First-principles data

Task: estimate the rVV10 result for C6Br4S4 (P21/c).
Answer: CBM effective mass 1.63 m₀